Nb6AlGaC2 in Amm2 by r2SCAN meta-GGA -> mean atomic volume 15 Å3/atom
LiAlP2S6, lead substituting for phosphorus in a sheet, 1 in 8 by MS0 -> total spin moment per cell 1 Bohr magnetons, maximum site-projected spin moment 0.151 Bohr magnetons
orthorhombic Y4Al3Zn3 in Amm2, orthorhombic by DFT (PBEsol) -> formation energy per atom -0.4 eV atom⁻¹
Au6AgSn in P-6m2, neutral Ag-on-Au antisite (site 2 of 2), 24-atom cell, from the pure elements by HSE06 hybrid DFT (remark: doubtful: it includes the strain energy of another functional's geometry) -> energy of formation -0.1 eV
rhombohedral Hf3TiSe8 in R-3m, rhombohedral by r²SCAN+D3(BJ) -> formation energy per atom -1.5 eV atom⁻¹
monoclinic SrW2O6 in C2/m, monoclinic, (010) surface plane, 4.4 Å film by DFT-LDA (remark: doubtful: it includes the strain energy of another functional's geometry) -> surface energy σ 1.4 J m-2
orthorhombic TiAl5 in Cmmm, orthorhombic, neutral aluminum vacancy (site 1 of 3), 36-atom cell, Al-rich by DFT (PBEsol) -> energy of formation 1.3 eV
cubic Hf2MoPd in Fm-3m, cubic, neutral hafnium-on-molybdenum antisite, 32-atom cell, from the pure elements by AM05 (remark: doubtful: it includes the strain energy of another functional's geometry) -> energy of formation 1.2 eV
monoclinic MnSbTe in P2_1/c, monoclinic by r2SCAN meta-GGA -> net magnetization 0.7 Bohr magnetons per atom
cubic NiCuAl2 in Fm-3m, cubic, zinc substituting for copper, 1 in 8 by r2SCAN meta-GGA -> N(E) within ~0.4 eV of EF 0.218 states/eV per atom
hexagonal Nb2WMoSe8 in P-6m2, hexagonal, neutral interstitial fluorine atom, 36-atom cell, from the pure elements by PET-MAD-S 1.6 (machine-learned potential) (remark: doubtful: it includes the strain energy of another functional's geometry) -> energy of formation -0.7 eV
scheelite-type barium molybdate in I4_1/a, tetragonal, lutetium substituting for molybdenum, 1 in 4 by AM05 (remark: doubtful: it includes the strain energy of another functional's geometry) -> substitutional energy 4.9 eV